First-principles data

Formula	Case	Functional	Remark	C_Q(¹¹⁵In) [MHz]	Asymmetry ηQ of the quadrupole coupling tensor
melt-quenched amorphous InGaZnO4 (quench rate 3 K/ps)	In atom (neighbours O at 2.14, 2.14, 2.17, 2.20 and 2.23 Å; nearest metal Zn at 3.13 Å; 2.63 Å from the defect) at interstitial H (charge +1; as a hydroxyl; nearest metals Ga at 2.3 Å, Ga at 2.4 Å, In at 2.6 Å, Ga at 3.0 Å and Ga at 3.0 Å)	LAK on r2SCAN geometries	such values missed their lab check, which had only other elements; a learned potential made the glass	203	0.43